1. a-InGaZnO4 (cooling rate 270 K/ps), In atom (neighbours O at 2.02, 2.12, 2.18, 2.27, 2.28 and 2.30 Å; nearest metal In at 3.00 Å), melt-quench model no. 3, without defects: LAK ΔSCF on r2SCAN geometries (remark: not checked against measurements; a learned potential made the glass) XPS chemical shift ΔEb of the In 3d level relative to its mean in the defect-free film -0.27 eV